{"compound": "α-B", "space_group": "R-3m", "experiment": "B (rhombohedral, R-3m): Young's modulus = 441 GPa; B (β-rhombohedral (R-105), R-3m): shear modulus = 203 GPa (sound velocity)", "method": "DFT (PBE)", "shear modulus of elasticity [GPa]": 200, "elastic modulus (E) [GPa]": 457}
{"compound": "Os3Pt", "space_group": "P63/mmc", "method": "DFT (r2SCAN)", "shear modulus of elasticity [GPa]": 183, "elastic modulus (E) [GPa]": 475}
{"compound": "MoB", "space_group": "P-6m2, hexagonal", "experiment": "MoB (α, I41/amd): Young's modulus = 345 GPa (298 K)", "method": "DFT (PBE)", "shear modulus of elasticity [GPa]": 54, "elastic modulus (E) [GPa]": 152}
{"compound": "Gd3LuS6", "space_group": "Pmma, orthorhombic", "method": "r2SCAN+rVV10", "shear modulus of elasticity [GPa]": 25, "elastic modulus (E) [GPa]": 68}
{"compound": "Y3NiAl3Ge2", "space_group": "P-62m", "method": "DFT (PBE)", "shear modulus of elasticity [GPa]": 57, "elastic modulus (E) [GPa]": 141}
{"compound": "EuTa2O6", "space_group": "P4/mmm, tetragonal", "method": "DFT (PBE)", "shear modulus of elasticity [GPa]": 89.3, "elastic modulus (E) [GPa]": 233}
{"compound": "NiTi3S6", "space_group": "R-3", "method": "DFT (PBE)", "shear modulus of elasticity [GPa]": 46.6, "elastic modulus (E) [GPa]": 115}
{"compound": "HfTi2N3Cl3", "space_group": "Aea2", "system": "no spin", "method": "r2SCAN+rVV10", "shear modulus of elasticity [GPa]": 22.5, "elastic modulus (E) [GPa]": 57.6}